| formula | space group | system | functional | remark | result |
|---|---|---|---|---|---|
| Mg in place of one Si atom 2.7 Å below the Si-terminated IrSi(011) surface | - | axes b < a < c | rev-vdW-DF2 | this method missed its lab check on pure metals; reference state: a whole plane shifted sideways, so it may depend on the slab's size | segregation energy E<sub>seg</sub> with respect to the same type of site at a depth of 4.5 Å (negative if this site is favoured) -0.33 eV |
| TiSi<sub>2</sub> | Fddd, orthorhombic | Ge substituting for Si at the (001) stacking fault, fault vector 1/4[110], cell axes ordered b < a < c | PBEsol on r2SCAN geometries | not checked against measurements | E<sub>seg</sub> at the site nearest the fault plane, negative for binding -0.021 eV |
| Au | Fm-3m, cubic | lead replacing gold at the intrinsic stacking fault on the (111) plane | RPBE on rescaled r2SCAN geometries (VASP) | not checked against measurements | E<sub>seg</sub> at the site nearest the fault plane, negative for binding -0.087 eV |
| InAs | F-43m, cubic | cadmium on an indium site at a coherent twin boundary (CTB) on (111), rotational twin, charge state -1 | PBEsol on r2SCAN geometries | not checked against measurements | dopant segregation energy at the site closest to the fault plane, taken from the side of the polar fault with the lower dopant energy, negative values meaning segregation is favored 0.003 eV; minimum segregation energy over sites near the planar fault, for the side of the polar fault on which the defect has the lower energy, negative if bound to the fault 0.000 eV |
| ZnTe | F-43m | Be on Zn's site at the intrinsic stacking fault on (111), charge 0 | r²SCAN | not checked against measurements | E<sub>seg</sub> at the site nearest the fault plane, negative for binding 0.015 eV; segregation energy at the lowest-energy site near the fault (negative = bound) 0.000 eV; change in fault energy per 1% of sites, estimated for a dilute random solid solution 0.0 mJ/m² |
| Mo | Im-3m | In on Mo's site at the top of the slip by 1/2[1-11] on (110) | PBEsol on r2SCAN geometries | not checked against measurements | E<sub>seg</sub> at the site nearest the fault plane, negative for binding -0.658 eV |
| Si | Fd-3m, cubic | gallium replacing silicon at the intrinsic stacking fault on the (111) plane, in the q = -1 charge state | r2SCAN (VASP) | not checked against measurements; may be wrong, to judge by measurements | E<sub>seg</sub> at the site nearest the fault plane, negative for binding -0.035 eV |
| Ru | Fm-3m, cubic | lithium replacing ruthenium at the intrinsic stacking fault on the (111) plane | PBEsol on rescaled r2SCAN geometries (VASP) | not checked against measurements | E<sub>seg</sub> at the site nearest the fault plane, negative for binding 0.172 eV; segregation energy at the lowest-energy site near the fault (negative = bound) -0.099 eV |
| Ti | P6<sub>3</sub>/mmc, hexagonal | Li_Ti at the (0001) I2 stacking fault | PBEsol on r2SCAN geometries | not checked against measurements | E<sub>seg</sub> at the site nearest the fault plane, negative for binding -0.087 eV |
| SiC | F-43m, cubic | carbon on a silicon site at an antiphase domain boundary lying on (110), translated along the interface relative to the ideal geometry, total charge 0 | HSE06 on r2SCAN geometries | not checked against measurements; the reference site may not be converged | E<sub>seg</sub> at the site nearest the fault plane, negative for binding -1.705 eV |
| GaN | P63mc | Zr on Ga's site at the prismatic stacking fault on (11-20), with a shift of 1/2[1-101], charge +1 | HSE06 on r2SCAN geometries | not checked against measurements | E<sub>seg</sub> at the site nearest the fault plane, negative for binding -0.105 eV |
| Sn in place of one Si atom 0.6 Å below the Ni-terminated δ-Ni2Si(100) surface | - | axes b < a < c, Sn relaxes off the site | r2SCAN+rVV10 on rescaled rev-vdW-DF2 geometries | the same calculation in rev-vdW-DF2 missed its lab check on pure metals | segregation energy E<sub>seg</sub> with respect to the same type of site at a depth of 3.5 Å (negative if this site is favoured) -1.43 eV |
| GaAs | F-43m, cubic | single As vacancy at an extrinsic stacking fault lying in the (111) plane, in the q = +1 charge state | HSE06 on r2SCAN geometries (VASP) | not checked against measurements; uncertain by about 0.005 eV from the potential step across the fault | dopant segregation energy at the site closest to the fault plane, taken from the side of the polar fault with the lower dopant energy, negative values meaning segregation is favored -0.035 eV; minimum segregation energy over sites near the planar fault, for the side of the polar fault on which the defect has the lower energy, negative if bound to the fault -0.041 eV |
| CdTe | F-43m, cubic | iodine replacing tellurium at the intrinsic stacking fault on the (111) plane, in the q = +1 charge state | r²SCAN | not checked against measurements | dopant segregation energy at the site closest to the fault plane, taken from the side of the polar fault with the lower dopant energy, negative values meaning segregation is favored -0.004 eV; minimum segregation energy over sites near the planar fault, for the side of the polar fault on which the defect has the lower energy, negative if bound to the fault -0.007 eV |
| MoSi<sub>2</sub> | I4/mmm, tetragonal | V substituting for Mo at the (110) stacking fault, 1/4[1-11] translation across the fault plane | r²SCAN | not checked against measurements | E<sub>seg</sub> at the site nearest the fault plane, negative for binding -0.120 eV |
| AlAs | F-43m, cubic | lithium interstitial at an intrinsic-type stacking fault with (111) fault plane, in the q = +1 charge state | HSE06 on r2SCAN geometries | not checked against measurements | minimum segregation energy over sites in the planar fault, for the side of the polar fault on which the defect has the lower energy, negative if bound to the fault 0.067 eV; minimum segregation energy over sites near the planar fault, for the side of the polar fault on which the defect has the lower energy, negative if bound to the fault -0.004 eV |
| AlN | P63mc | C on Al's site at the inversion domain boundary of the type IDB* on (10-10), charge +1 | r²SCAN | not checked against measurements | E<sub>seg</sub> at the site nearest the fault plane, negative for binding -0.169 eV; segregation energy at the lowest-energy site near the fault (negative = bound) -0.177 eV |
| Nb | Im-3m, cubic | antimony on a niobium site at a coherent twin boundary (CTB) on (112), after a lateral shift from the ideal structure | r²SCAN | not checked against measurements; the reference site may not be converged | E<sub>seg</sub> at the site nearest the fault plane, negative for binding -0.060 eV |
| BN | F-43m, cubic | thallium on a boron site at a coherent twin boundary (CTB) on (111), rotational twin, charge state 0 | PBEsol on r2SCAN geometries | not checked against measurements | E<sub>seg</sub> at the site nearest the fault plane, negative for binding -0.252 eV; segregation energy at the lowest-energy site near the fault (negative = bound) -0.245 eV |
| Al | Fm-3m, cubic | tantalum replacing aluminum at the intrinsic stacking fault on the (111) plane | RPBE on rescaled r2SCAN geometries (VASP) | not checked against measurements; the reference site may not be converged | E<sub>seg</sub> at the site nearest the fault plane, negative for binding -0.056 eV |
| TiN | Fm-3m, cubic | W replacing Ti at the peak of the γ-surface path for a 1/2[1-10] displacement on (110) | PBEsol on r2SCAN geometries | not checked against measurements | E<sub>seg</sub> at the site nearest the fault plane, negative for binding -0.416 eV |
| Ag | Fm-3m, cubic | molybdenum on a silver site at a coherent twin boundary (CTB) on (111) | RPBE on r2SCAN geometries | not checked against measurements | E<sub>seg</sub> at the site nearest the fault plane, negative for binding 0.017 eV; segregation energy at the lowest-energy site near the fault (negative = bound) 0.006 eV |
| C | Fd-3m | Bi on C's site at the coherent twin boundary on (111), charge 0, with its carrier, as in a heavily doped crystal | r²SCAN | not checked against measurements | E<sub>seg</sub> at the site nearest the fault plane, negative for binding -0.525 eV; segregation energy at the lowest-energy site near the fault (negative = bound) -0.641 eV |
| RuAl | Pm-3m | Cr on Al's site at the antiphase boundary on (112), with a shift of 1/2[11-1], after sliding sideways from the ideal structure | RPBE on r2SCAN geometries | not checked against measurements; this method finds another magnetic state | E<sub>seg</sub> at the site nearest the fault plane, negative for binding -0.289 eV |